crystal; symmetry; method; remark; mixing enthalpy with respect to Aea2 CaO3 and Aea2 CaS3 [meV/atom]
Ca2S3O3; C2; LDA; doubtful: the cell and its end members may not have kept one structure; -212.1
CaSO2; Aea2; LDA; doubtful: the cell and its end members may not have kept one structure; -552.7
Ca2S5O; C2; LDA; doubtful: the cell and its end members may not have kept one structure; 79.31